DFT results

Crystal, Space group, Functional, Formation energy [eV/atom]
Zr36Ga18N19, P-6m2, r²SCAN, -1.3